At the r²SCAN+rVV10//rev-vdW-DF2 level, the surface reaction NH2NH_ads → NH2_ads + NH_ads over Mo(111) (remark: the same calculation in rev-vdW-DF2 missed its lab check) shows an activation energy from the adsorbed reactant of 0.44 eV. At the rev-vdW-DF2 level, the reaction RhCp(CO)2* → Rh(CO)2* + (Cp)* on Rh(111) (remark: this method missed its lab check; it probably has a faster way to split; DFT didn't follow the whole path) shows an activation energy from the adsorbed reactant of 0.44 eV and a transition-state energy referenced to the vapor-phase reactant of -2.74 eV. At the r²SCAN+rVV10//rev-vdW-DF2 level, the elementary step SiHI2* + * → SiHI* + I* on tetragonal MoSi2(112) with Si termination (remark: the same calculation in rev-vdW-DF2 missed its lab check) shows an activation energy from the adsorbed reactant of 0.09 eV. At the r²SCAN+rVV10//rev-vdW-DF2 level, the reaction CH2CHCHCH2* → CH2CHCHCH* + H* on Ru(10-11) (remark: the same calculation in rev-vdW-DF2 missed its lab check) shows an activation energy from the adsorbed reactant of 0.31 eV and a transition-state energy referenced to the vapor-phase reactant of -2.88 eV. At the optB88-vdW//rev-vdW-DF2 level, CH2OH(ads) → CH2(ads) + OH(ads) on PtSi(011) with Si termination, axes b < a < c (remark: the same calculation in rev-vdW-DF2 missed its lab check) shows an activation energy from the adsorbed reactant of 0.61 eV. At the r²SCAN+rVV10//rev-vdW-DF2 level, Ir(111): cyclo[C(CH3)CH2CH2CH2CH2]* → cyclo[C(CH3)CH2CH2CH2CH]* + H* (remark: the same calculation in rev-vdW-DF2 missed its lab check) shows an activation energy from the adsorbed reactant of 0.32 eV. According to RPBE//rev-vdW-DF2, Zn–acac bond cleavage (Zn(acac)* → Zn* + acac*) on the Ni(111) facet (acac: acetylacetonate) has an activation energy from the adsorbed reactant of 1.48 eV. According to r²SCAN+rVV10//rev-vdW-DF2, the reaction AlH(CH3)2* → AlH(CH3)* + CH3* on Al-terminated θ-CuAl2(001) precovered with 15.7 Al per nm² (lateral cell area: 1.46 nm²) (remark: the same calculation in rev-vdW-DF2 missed its lab check on clean surfaces' barriers) has an activation energy from the adsorbed reactant of 0.35 eV, a reverse barrier height, E_b,rev, from products at infinite separation on the surface of 0.54 eV, a transition-state energy referenced to the vapor-phase reactant of -1.25 eV and a change in apparent activation energy relative to the clean surface, both measured from the gas phase of 0.36 eV.